Crystal & Space group & System & Functional & Result \\
\hline
CuFeSe2 & P-42m & - & r²SCAN & magnetization M 0.0 μ_B/atom \\
Co5Si & #59 & (102) surface, Co5Si-terminated, with Co5Si beneath & r²SCAN & Δz of surface Si (positive away from the slab center) 0.04 Å; Δz of surface Co (positive away from the slab center) -0.07 Å \\